Simulation summary

We ran ωB97M-V//ωB97X-D3(BJ) on gaseous YH(tBu)2 (name: bis(tert-butyl)hydridoyttrium) and found that its yttrium 5s content of the orbital containing the added electron in the rearranged negative ion is 34 %, its yttrium 4d content of the orbital containing the added electron in the rearranged negative ion is 28 %, its hydrogen 1s content of the orbital containing the added electron in the rearranged negative ion is 4 %, its weight of the added electron's orbital outside the occupied free-atom shells after rearrangement of the anion is 28 % and its RMS radius of the excess-electron orbital in the rearranged anion is 2.6 Å.